Computed values

Ni2FeTi2Zr (space group P2_1/m), biaxial ε∥ = +1%, (001) plane by DFT (LDA) => density of states N(E) averaged over approximately EF ± 0.4 eV 0.790 states/eV per atom
Mn3TeO6 (space group R-3), -1% uniaxial deformation along [11-20] by MACE-MPA-0 (machine-learned potential) => strain energy Es 0.549 meV atom⁻¹, applied uniaxial stress (σ > 0 for tension) -1.378 GPa
NiLa2O4 (space group Fmmm), biaxial ε∥ = +2.4%, (110) plane by DFT (PBEsol) => maximum first-shell bond length around nickel 1.912 Å, relative change in the (110) interplanar spacing -2.528 %
Al4PSb3 (space group Pmm2), (001) in-plane biaxial strain of +2%, no out-of-plane cell relaxation by PBE+D3 => electron effective mass m* 0.15 m_0